Relaxed structures from a DFT study of B on Ga's site next to a vacancy of Ga in GaN (P63mc)

They can include metastable forms, forms that only their symmetry keeps from distorting, and reference structures, such as a clean host or a free molecule. Many lattices were held, and may come from another functional. Learned potentials proposed many of the starting structures, and made any amorphous part.

A supercell with the defect (1 B, 34 Ga and 36 N atoms, charge -2, net moment 1 μB), relaxed in r2SCAN:
71
Lattice="-7.9599 2.7574 5.1846 7.9599 -2.7574 5.1846 4.7759 8.2721 5.1846" pbc="T T T"
N -0.023 1.829 1.964
Ga 1.623 0.907 2.492
Ga -1.62 0.923 2.622
N 6.363 -1.841 4.545
N 1.565 0.911 4.509
N -3.078 3.615 4.481
N -1.65 0.902 4.573
N 4.792 0.908 4.562
N 0.031 3.678 4.56
N 3.218 3.735 4.553
Ga 3.174 1.851 5.136
Ga 4.76 -0.922 5.184
Ga -0.023 1.825 5.176
Ga 6.389 1.808 5.183
Ga -3.291 1.916 5.184
Ga -1.639 4.57 5.176
Ga 1.61 4.603 5.19
Ga 4.824 4.608 5.192
Ga 3.252 7.361 5.195
N 6.353 7.335 6.859
N 4.738 -0.944 7.141
N -3.186 1.835 7.138
N 3.163 1.832 7.129
N 6.38 1.838 7.126
N -1.581 4.583 7.144
N 1.584 4.605 7.133
N 4.795 4.583 7.127
N 7.962 4.597 7.144
N 3.185 7.352 7.142
N 0.021 1.812 7.158
N 0.001 7.376 7.15
N -4.784 4.594 7.272
Ga -3.223 3.7 7.747
Ga -4.775 6.399 7.735
Ga 4.804 6.435 7.721
Ga 7.927 6.46 7.701
Ga -1.599 0.92 7.769
Ga 1.625 0.875 7.814
Ga 4.769 0.925 7.809
Ga 7.963 0.916 7.792
Ga 0.01 3.664 7.775
Ga 3.184 3.674 7.829
Ga 6.373 3.665 7.791
Ga 9.562 3.678 7.777
Ga -1.592 6.422 7.761
Ga 1.59 6.433 7.794
Ga -0.048 9.214 7.833
N 0.029 3.62 9.734
N 6.391 3.678 9.744
N 9.597 3.699 9.738
N 3.172 3.843 9.685
N -1.577 6.411 9.718
N 7.948 6.445 9.673
N 1.538 6.498 9.746
N 4.805 6.454 9.684
N 1.375 0.475 9.754
N -2.98 9.28 9.815
N -0.259 9.314 9.823
Ga 6.366 7.366 10.344
Ga 0.029 1.782 10.398
Ga 1.618 4.589 10.367
Ga 4.747 4.574 10.352
Ga 7.972 4.614 10.366
Ga 3.191 7.334 10.36
Ga -0.05 7.414 10.378
B -1.622 10.052 10.374
N 1.583 4.607 12.33
N 4.787 4.617 12.335
N 3.213 7.337 12.339
N 6.369 7.346 12.28
Ga 4.822 6.442 13.001

A supercell with the defect (1 B, 34 Ga and 36 N atoms, charge -2, net moment 1 μB), relaxed in HSE06:
71
Lattice="-7.9599 2.7574 5.1846 7.9599 -2.7574 5.1846 4.7759 8.2721 5.1846" pbc="T T T"
N -0.023 1.829 1.964
Ga 1.624 0.909 2.494
Ga -1.62 0.922 2.623
N 6.36 -1.842 4.545
N 1.566 0.91 4.515
N -3.059 3.608 4.477
N -1.646 0.899 4.573
N 4.796 0.907 4.568
N 0.038 3.678 4.56
N 3.221 3.736 4.559
Ga 3.177 1.851 5.133
Ga 4.758 -0.922 5.184
Ga -0.022 1.827 5.173
Ga 6.389 1.81 5.184
Ga -3.287 1.92 5.184
Ga -1.634 4.568 5.174
Ga 1.613 4.604 5.191
Ga 4.825 4.608 5.194
Ga 3.251 7.362 5.196
N 6.354 7.333 6.857
N 4.738 -0.946 7.142
N -3.186 1.835 7.138
N 3.165 1.832 7.133
N 6.383 1.84 7.126
N -1.58 4.584 7.145
N 1.583 4.607 7.134
N 4.798 4.584 7.128
N 7.964 4.597 7.144
N 3.185 7.352 7.142
N 0.018 1.814 7.157
N 0.001 7.376 7.151
N -4.783 4.595 7.298
Ga -3.221 3.701 7.75
Ga -4.773 6.4 7.74
Ga 4.803 6.435 7.72
Ga 7.929 6.458 7.698
Ga -1.6 0.92 7.767
Ga 1.622 0.875 7.794
Ga 4.773 0.925 7.813
Ga 7.965 0.918 7.793
Ga 0.01 3.665 7.774
Ga 3.185 3.677 7.829
Ga 6.374 3.666 7.79
Ga 9.564 3.676 7.776
Ga -1.592 6.423 7.761
Ga 1.59 6.434 7.794
Ga -0.048 9.214 7.832
N 1.356 0.465 9.747
N 0.03 3.621 9.735
N 6.393 3.679 9.744
N 9.599 3.699 9.738
N 3.174 3.863 9.678
N -1.576 6.412 9.719
N 7.948 6.445 9.673
N 1.538 6.502 9.746
N 4.807 6.458 9.683
N -2.978 9.281 9.816
N -0.26 9.314 9.824
Ga 4.748 4.576 10.35
Ga 6.366 7.364 10.341
Ga 0.013 1.787 10.4
Ga 1.62 4.59 10.365
Ga 7.972 4.613 10.364
Ga 3.192 7.335 10.358
Ga -0.05 7.413 10.378
B -1.626 10.039 10.376
N 1.586 4.606 12.331
N 4.789 4.617 12.336
N 3.214 7.337 12.34
N 6.369 7.344 12.279
Ga 4.823 6.441 12.999

A supercell with the defect (1 B, 34 Ga and 36 N atoms, charge -2, net moment 1 μB), relaxed in PBEsol:
71
Lattice="-7.9599 2.7574 5.1846 7.9599 -2.7574 5.1846 4.7759 8.2721 5.1846" pbc="T T T"
N -0.023 1.829 1.952
Ga 1.62 0.902 2.461
Ga -1.616 0.923 2.609
N 6.346 -1.841 4.544
N 1.565 0.913 4.485
N -3.049 3.599 4.483
N -1.656 0.91 4.565
N 4.785 0.906 4.569
N 0.025 3.675 4.554
N 3.208 3.722 4.558
Ga 3.163 1.843 5.15
Ga 4.755 -0.93 5.182
Ga -0.022 1.821 5.176
Ga 6.39 1.796 5.186
Ga -3.309 1.891 5.187
Ga -1.617 4.58 5.189
Ga 1.606 4.603 5.19
Ga 4.816 4.604 5.194
Ga 3.257 7.359 5.183
N 6.343 7.34 6.851
N 4.736 -0.94 7.145
N -3.194 1.834 7.136
N 0.015 1.813 7.147
N 3.145 1.825 7.139
N 6.37 1.832 7.134
N -1.579 4.583 7.148
N 1.583 4.603 7.135
N 4.786 4.577 7.134
N 7.954 4.596 7.14
N -0.002 7.373 7.147
N 3.179 7.352 7.135
N -4.763 4.604 7.29
Ga -4.772 6.417 7.748
Ga 4.801 6.438 7.713
Ga 7.912 6.461 7.697
Ga -1.599 0.919 7.773
Ga 4.751 0.927 7.796
Ga 7.96 0.907 7.784
Ga -3.207 3.691 7.763
Ga 0.013 3.656 7.778
Ga 3.178 3.666 7.826
Ga 6.368 3.665 7.79
Ga 9.557 3.68 7.775
Ga -1.593 6.425 7.768
Ga 1.589 6.435 7.791
Ga -0.055 9.214 7.827
Ga 1.602 0.854 7.875
N 0.028 3.61 9.735
N 6.386 3.679 9.745
N 9.591 3.695 9.735
N 3.174 3.86 9.689
N -1.582 6.399 9.723
N 7.939 6.444 9.669
N 1.534 6.497 9.745
N 4.794 6.459 9.679
N 1.393 0.491 9.752
N -2.993 9.25 9.816
N -0.267 9.314 9.81
Ga 6.361 7.369 10.34
B -1.649 10.099 10.337
Ga 0.067 1.739 10.37
Ga 1.603 4.59 10.368
Ga 4.753 4.589 10.36
Ga 7.971 4.616 10.363
Ga 3.183 7.338 10.359
Ga -0.062 7.417 10.372
N 1.58 4.605 12.331
N 4.787 4.62 12.336
N 3.207 7.337 12.335
N 6.365 7.341 12.268
Ga 4.822 6.45 13.011

A supercell with the defect (1 B, 34 Ga and 36 N atoms, charge -2, net moment 1 μB), relaxed in RPBE:
71
Lattice="-7.9599 2.7574 5.1846 7.9599 -2.7574 5.1846 4.7759 8.2721 5.1846" pbc="T T T"
N -0.021 1.83 1.953
Ga 1.63 0.904 2.446
Ga -1.615 0.926 2.61
N 6.354 -1.836 4.546
N 1.566 0.915 4.472
N -3.101 3.627 4.501
N 3.205 3.721 4.548
N -1.665 0.919 4.568
N 4.781 0.909 4.564
N 0.012 3.678 4.558
Ga 3.16 1.846 5.15
Ga 4.758 -0.927 5.183
Ga -0.021 1.821 5.175
Ga 6.39 1.794 5.185
Ga -3.321 1.897 5.189
Ga -1.632 4.586 5.191
Ga 1.603 4.603 5.19
Ga 4.813 4.606 5.192
Ga 3.263 7.361 5.183
N 6.346 7.337 6.844
N 4.736 -0.935 7.149
N -3.192 1.834 7.138
N 0.022 1.81 7.148
N 3.142 1.828 7.134
N 6.365 1.83 7.138
N -1.579 4.584 7.149
N 1.587 4.602 7.137
N 4.78 4.576 7.136
N 7.955 4.595 7.143
N 3.18 7.354 7.137
N -4.759 4.604 7.221
N 0 7.375 7.15
Ga -4.773 6.407 7.735
Ga 4.803 6.44 7.712
Ga 7.913 6.461 7.698
Ga -1.596 0.921 7.773
Ga 4.741 0.933 7.8
Ga 7.958 0.908 7.785
Ga -3.214 3.695 7.756
Ga 0.013 3.655 7.778
Ga 3.177 3.662 7.841
Ga 6.366 3.665 7.791
Ga 9.558 3.679 7.776
Ga -1.594 6.426 7.769
Ga 1.591 6.434 7.792
Ga -0.055 9.215 7.831
Ga 1.611 0.858 7.884
N 0.029 3.609 9.736
N 6.385 3.682 9.747
N 9.594 3.697 9.738
N 3.174 3.789 9.716
N -1.583 6.398 9.725
N 7.941 6.445 9.67
N 1.537 6.491 9.747
N 4.791 6.456 9.679
N 1.432 0.5 9.77
N -2.982 9.258 9.82
N -0.27 9.314 9.815
Ga 6.36 7.371 10.338
B -1.639 10.098 10.344
Ga 0.082 1.742 10.371
Ga 1.613 4.58 10.366
Ga 4.742 4.581 10.358
Ga 7.972 4.617 10.366
Ga 3.182 7.341 10.36
Ga -0.06 7.415 10.373
N 1.579 4.604 12.331
N 4.786 4.623 12.337
N 3.209 7.338 12.337
N 6.366 7.346 12.267
Ga 4.824 6.451 13.014
